hexagonal InMg3B4 (No. 187), spin-orbit: if heavy
functional: r2SCAN
logarithmic mean energy of the phonons that couple in r2SCAN, with any correction for spin-orbit coupling: 24.5 meV
London penetration depth without defects in r2SCAN, with any correction for spin-orbit coupling: 41 nm
coherence length without defects in r2SCAN, with any correction for spin-orbit coupling: 3000 nm
spread of the superconducting gap over the Fermi surface in r2SCAN, with any correction for spin-orbit coupling: 521 %
product of λ and the phonons' mean square energy in r2SCAN, with any correction for spin-orbit coupling: 1001 meV²

RbBiO2 (C2/c), (010) surface
functional: r2SCAN
ionization energy: 3.84 eV

Hf2Ti5N9 (C2/m)
functional: r2SCAN
net moment: 0.00 μB/atom

Pt3Al (P4/mbm)
functional: r2SCAN
density: 17.25 g/cm³
energy above competing phases: -37 meV/atom
cohesive energy: 5.88 eV/atom
states at Fermi level: 0.51 per eV per atom
expt.: Pt3Al (phase not stated): density 17.453 g/cm³ (X-ray)

ZnGa4Sb4Te (P1), start: r²SCAN, carriers: electrons
functional: G0W0 from r2SCAN
electron mass by G0W0, in the lightest direction: 0.05 mₑ
electron mass by G0W0, in the heaviest direction: 0.06 mₑ
assured density-of-states mass of the electrons by G0W0: 0.05 mₑ
complexity factor of the electrons by G0W0: 0.9
assured complexity factor of the electrons by G0W0: 0.9

orthorhombic SbIF2 (No. 29)
functional: r2SCAN+D4
net moment: 0.00 μB/atom

monoclinic Ir2Al2CaSr3SbAsO6 (No. 7), no spin
functional: r2SCAN
density: 6.78 g/cm³
cohesive energy: 5.57 eV/atom
states at Fermi level: 0.168 per eV per atom

cubic MgCo2O4 (magnesium cobaltite) (No. 227), (210) facet, no spin
functional: r2SCAN
remark: may be polar
surface energy: 2.39 J/m2

antiperovskite SnCa3O (No. 221)
functional: G0W0 from r2SCAN
electrons' onset of fast impact ionisation by G0W0: 4.6 eV
computed band gap by G0W0, as the ionisation rates use it: 0.70 eV
holes' onset of fast impact ionisation by G0W0: 7.0 eV
lifetime of electrons 15 eV above the conduction bottom by G0W0: 0.31 fs

monoclinic InDyI3Br (No. 14)
functional: r2SCAN+rVV10
shear modulus: 6 GPa
Young's modulus: 15.7 GPa

TiGeSi (Fdd2)
functional: r2SCAN
bulk modulus: 135 GPa

monoclinic W6O15N (No. 8)
functional: r2SCAN
least plasma energy over polarisations: 0.99 eV
ratio of the second-greatest to the greatest of the three principal plasma energies: 0.74
share of sunlight that a flat surface absorbs: 57 %
transmittance of daylight through a film 200 nm thick: 11 %
plasmonic quality −ε1/ε2 at 555 nm: 0.00
reflectance at 555 nm: 23 %

triclinic Ti2HfFeCu3LaO12 (No. 2)
functional: r2SCAN+U
net moment: 0.10 μB/atom

rhombohedral MoGa2N4 (No. 148)
functional: r2SCAN with the gap of HSE06, with independent particles
highest principal refractive index at 532 nm: 2.65

KNa2Pb3Mg3In3Se12 (I222), (010) surface
functional: r2SCAN
surface energy: 0.23 J/m2

hexagonal Ti2ScB6 (No. 191), (0001) facet
functional: r2SCAN
surface energy: 3.58 J/m2